Crystal	Symmetry	Case	Functional	Remark	Electron effective mass m* [m_0]	experimental value
Cs<sub>3</sub>RbF<sub>4</sub>	Cmmm	-	LDA	-	0.42	-
Sc<sub>2</sub>BiAlO<sub>6</sub>	R3	-	MS2	-	0.84	-
Sr<sub>2</sub>PH	P3m1	-	PBEsol	-	1.42	-
BaSi6N8	Imm2	-	r2SCAN	-	1.14	-
baddeleyite titanium(IV) oxide	-	16 GPa	PBEsol	-	1.40	TiO2 (anatase, I41/amd) at ambient pressure: electron mass = 1 m_e (approximate)
LiAgTa<sub>2</sub>O<sub>6</sub>	R32	-	PBEsol	-	0.60	-
Al2NCl	-	sheet	GLLB-SC	-	0.75	-
Ba2ZnS3	Pnma	-	PBE	-	0.57	-
Mg<sub>2</sub>Zn<sub>3</sub>O<sub>5</sub>	Imm2	biaxial ε<sub>∥</sub> = -1%, (001) plane	PBEsol	-	0.24	-
MgZn<sub>4</sub>O<sub>5</sub>	C2/m	+1.5% uniaxial deformation along [001]	r²SCAN+D4	-	0.25	-
B-niobia	-	-1% uniaxial deformation along [100]	PBEsol	-	1.19	Nb2O5 (α): electron mass = 4 m_e (oxygen-deficient, n-type, Seebeck effect)
Li<sub>2</sub>SbNbO<sub>6</sub>	R3	-	LDA	-	0.81	-
GaAlB<sub>3</sub>N<sub>5</sub>	R3m	biaxial ε<sub>∥</sub> = -1.5%, (11-20) plane	PBEsol	-	0.43	-
CaGaGeH	P3m1	-	PBE	-	0.21	-
Cd4SeTe3	Cm	-2.4% biaxial strain in the (100) plane	PBE	-	0.06	-
Sr<sub>2</sub>HfGeO<sub>6</sub>	Fm-3m	-	PBEsol	-	0.37	-
Sn<sub>2</sub>Zn<sub>2</sub>SSe<sub>3</sub>	Pm	2 GPa	rev-vdW-DF2	-	0.25	-
Cu<sub>2</sub>InGaO<sub>4</sub>	P-3m1	-	rSCAN	-	0.46	-
SnGeO4	P-421m	-	LDA	-	0.20	-
La<sub>2</sub>Ag<sub>2</sub>Hf<sub>3</sub>O<sub>10</sub>	I4/mmm	cell parameters taken from La<sub>2</sub>Ag<sub>2</sub>Ti<sub>3</sub>O<sub>10</sub>	PBE+U	-	0.63	-
TaVO<sub>5</sub>	Pm	15 GPa	PBE	doubtful	1.16	-
TiGeSi<sub>2</sub>O<sub>8</sub>	Immm	+2% biaxial (100) strain at constant perpendicular cell length	r2SCAN	-	1.08	-
GaAl<sub>4</sub>Sb<sub>5</sub>	R3m	biaxial ε<sub>∥</sub> = +0.75%, (0001) plane	LDA	-	0.07	-
InGa<sub>2</sub>Al<sub>3</sub>N<sub>6</sub>	P3m1	-	r2SCAN	-	0.27	-